{"formula": "Ta-V-In compound TaV2In", "sg": "F-43m, no. 216", "xc": "r²SCAN", "calculated density [g/cm3]": 9.79, "E_hull (compound itself excluded from the hull) [meV per atom]": 255, "atomization energy per atom [eV/atom]": 4.79, "DOS at the Fermi level [per eV per atom]": 0.21}
{"formula": "CsHgF2", "sg": "P4/nmm", "xc": "HSE", "theoretical energy band gap [eV]": 1.19}
{"formula": "ruthenium silicide Ru6Si", "sg": "Amm2, no. 38", "xc": "r²SCAN", "ΔEf [eV/atom]": -0.12}
{"formula": "NiFe2SiO6", "sg": "Pbca", "xc": "r2SCAN+U", "calculated density [g/cm3]": 4.44, "E_hull (compound itself excluded from the hull) [meV per atom]": 55}